First-principles data

SnFe<sub>3</sub>(111) surface [#221], 6.5 Å film | DFT (PBEsol) | surface energy γ: 1.41 J/m²
GaZn<sub>3</sub>Pt<sub>4</sub>Sr<sub>2</sub> [#21] | r2SCAN+SOC | electronic density of states near the Fermi level (within about 0.4 eV): 0.327 states/eV per atom
GaNiSc<sub>2</sub>(110) surface [#123], 9.1 Å film | HSE06 hybrid DFT | electronic density of states near the Fermi level (within about 0.2 eV): 0.579 states/eV per atom
Sn<sub>3</sub>PtSr<sub>3</sub> [#2], neutral vacancy on the strontium sublattice (VSr) (15-fold site), 28-atom cell | optB88-vdW | electronic density of states near the Fermi level (within about 0.4 eV): 0.473 states/eV per atom
Zr<sub>2</sub>N<sub>2</sub>O(100) surface [#139], 8.0 Å film | HSE06 hybrid DFT | average nearest-neighbor distance: 2.003 Å | separation of the film's two opposite outermost atomic planes: 5.969 Å | closest atom–atom distance: 1.956 Å
ScSbSe3, sheet | r2SCAN meta-GGA | calculated widest band gap in the vicinity of the Fermi level: 0.981 eV | calculated HOMO-LUMO gap: 0.981 eV
EuSnF7 [P21] | r2SCAN meta-GGA | formation energy: -3.30 eV per atom
CuAgIrY<sub>3</sub>Mg<sub>3</sub> [#143] | rMS-RPBEl | electronic density of states near the Fermi level (within about 0.4 eV): 0.746 states/eV per atom
Zr<sub>3</sub>HfS<sub>8</sub> [#166] | rev-vdW-DF2 | electron effective mass m*: 0.46 m_0
Ru2Co3, (100) film, about 11 Å thick ({211} on the underlying cubic axes), with Fe for the outermost Ru | DFT (PBEsol) (remark: doubtful) | magnetic moment: 0.80 μ_B/atom
V<sub>6</sub>GeSb [#200], antimony-site phosphorus (P<sub>Sb</sub>), 1 in 4 | PET-OMat-S (machine-learned potential) | ΔE<sub>sub</sub>: -1.86 eV
In<sub>3</sub>RhCa<sub>3</sub>Ge<sub>2</sub>, (10-10) film, about 13 Å thick (on the ordered crystal's own axes), with Y for the outermost Ca | r2SCAN meta-GGA | electronic density of states near the Fermi level (within about 0.2 eV): 0.536 states/eV per atom
GaNiTi<sub>4</sub>N<sub>2</sub>(11-20) surface [#187], 4.4 Å film | r2SCAN+rVV10 (remark: doubtful: it includes the strain energy of another functional's geometry) | surface energy γ: 2.47 J/m²
NiAl3 [Pnma], Fe substituting for Al (3-fold site), 1 in 24 | HISS | electronic density of states near the Fermi level (within about 0.4 eV): 0.234 states/eV per atom | spin polarization around the Fermi energy: 0.29 % | net spin magnetisation per cell: 2.828 Bohr magnetons | largest atomic spin magnetic moment: 2.958 Bohr magnetons
PdP<sub>2</sub>S<sub>6</sub> [#5], sheet, 2 layers | r2SCAN+D3(BJ) | ionization potential (IP): 6.39 eV
Al<sub>2</sub>Sr<sub>3</sub>Si<sub>2</sub> [#71], silicon-site tin (SnSi), 10% Sn | r2SCAN+D3(BJ) | electronic density of states near the Fermi level (within about 0.4 eV): 0.287 states/eV per atom
TiZrBa<sub>2</sub>O<sub>6</sub> [#225] | AM05 | average volume per atom: 13.6 Å3/atom
Al<sub>3</sub>Ga<sub>4</sub>InN<sub>8</sub> [#6], nitrogen-site oxygen (ON) (site 3 of 8), 1 in 16 | MS-PBEl (remark: doubtful: it includes the strain energy of another functional's geometry) | ΔE<sub>sub</sub>: -0.94 eV
Bi<sub>9</sub>La<sub>2</sub>Ca [#123], neutral vacancy on the bismuth sublattice (VBi) (site 1 of 4), 24-atom cell | r2SCAN meta-GGA | mean outward displacement of first-shell atoms from the defect site: -0.060 Å | maximum host-atom displacement: 0.165 Å
HfK<sub>2</sub>TeO<sub>6</sub> [#225], hafnium-site tantalum (TaHf), 1 in 4 | r2SCAN meta-GGA (remark: doubtful) | ΔE<sub>sub</sub>: 2.81 eV
GaPd<sub>2</sub>MgSr [#119], gallium-site aluminum (AlGa), 1 in 5 | HSEsol | electronic density of states near the Fermi level (within about 0.4 eV): 0.385 states/eV per atom
GdScSi [I4/mmm], (100) surface, 8.3 Å film | r2SCAN meta-GGA (remark: doubtful: it includes the strain energy of another functional's geometry) | surface energy γ: 1.32 J/m²
ZnPdRhY(110) surface [#216], 9.1 Å film | optB86b-vdW | calculated E<sub>gap</sub>: 0.00 eV
MgCdZnO3 [P63mc], neutral Zn vacancy, 48-atom cell | r2SCAN meta-GGA | net spin magnetisation per cell: 1.986 Bohr magnetons | largest atomic spin magnetic moment: 0.500 Bohr magnetons
HfZrPtTe6 [P3m1], neutral Te vacancy (site 4 of 6), 36-atom cell, from the pure elements | MACE-MPA-0 (machine-learned potential) (remark: doubtful: it includes the strain energy of another functional's geometry) | E<sub>form</sub>: 1.49 eV
Ti17PbO18 [R3m] | DFT (PBEsol) | electronic density of states near the Fermi level (within about 0.4 eV): 0.226 states/eV per atom
Zn<sub>2</sub>Sc<sub>6</sub>CS [#12] | vdW-DF3-opt2 | electronic density of states near the Fermi level (within about 0.4 eV): 0.886 states/eV per atom
Al<sub>3</sub>NiCoRh [#156] | HSE06 hybrid DFT | calculated E<sub>gap</sub>: 0.00 eV
Al<sub>5</sub>Ni<sub>2</sub>Gd [#12] | SevenNet-l3i5 (machine-learned potential) | average volume per atom: 16.5 Å3/atom
Al<sub>5</sub>Cu<sub>2</sub>RuAgNi [#8] | DFT (PBEsol) | electronic density of states near the Fermi level (within about 0.4 eV): 0.354 states/eV per atom
NaNiO2 [P21/c], (010) surface, 7.5 Å film | MACE-MPA-0 (machine-learned potential) | surface energy γ: 1.23 J/m²
CoTi<sub>3</sub>S<sub>6</sub>(11-20) surface [#148], 5.7 Å film | DFT-LDA | vacuum work function: 5.34 eV